DFT results

Within r2SCAN, orthorhombic Li₃MgZn (Cmcm) is found to have a volume of 17.9 Å³ per atom.

B1 calcium polonide was studied in r2SCAN, where its volume equals 35.0 Å³ per atom.

Within r2SCAN, orthorhombic Lu₂ZrO₅ (Cmcm) is found to have a volume of 14.9 Å³ per atom.

V3W5 (P4/mmm) was studied in r2SCAN, where its volume equals 14.8 Å³ per atom.